monoclinic O$_{2}$Zr [P2$_{1}$/c, #14], ($\mathrm{Cl_{O}}$–$\mathrm{F_{O}}$) defect complex, charge state +2, at the O site coordinated by 3 Zr at 2.05–2.16 Å by r²SCAN → Bader partial charge q on one zirconium atom lying 2.0 Å from the defect center 2.60 e, Bader partial charge q on one zirconium atom lying 2.3 Å from the defect center 2.68 e, Bader partial charge q on one oxygen atom lying 2.3 Å from the defect center -1.35 e, Bader partial charge q on one oxygen atom lying 2.5 Å from the defect center -1.30 e, Bader partial charge q on one zirconium atom lying 2.7 Å from the defect center 2.67 e, Bader partial charge q on one zirconium atom lying 3.3 Å from the defect center 2.60 e
(101) surface of α-cristobalite SiO$_{2}$ with a single-silanol density of 4.9 nm⁻², Zr atom (in Cl3H2HfO3Zr; bonded to 3 O, and to 2 O of the surface) of the adsorbed product of the step Zr-O-H* + HfCl4 → Zr-O-HfCl3* + HCl (earlier: ZrCl4 binds at O-H and loses Cl as HCl, then H2O replaces the grafted group's Cl with OH, releasing HCl (three times)), 0.61 nm⁻² coverage by r2SCAN on r2SCAN+rVV10 geometries (remark: the product may have lower forms) → Bader charge on Zr in the ground state 2.65 e, QTAIM charge of Zr in the presence of the core hole, including the hole's charge 2.72 e, Bader electrons gained by the adsorbate upon core-hole creation (overestimates the charge transfer) 0.35
HfZrO4 [Pc], interstitial H next to interstitial O, polar orthorhombic phase, Hf and Zr in alternate (001) planes, charge -1, on the O site with 2 Hf at 2.04 to 2.14 Å and 1 Zr at 2.17 Å, atom: Zr with 8 O at 2.06 to 2.31 Å, 2.2 Å from the defect by r²SCAN → ground-state Bader charge of Zr 2.66 e, Zr Bader charge variation ΔQ with respect to the perfect lattice -0.01 e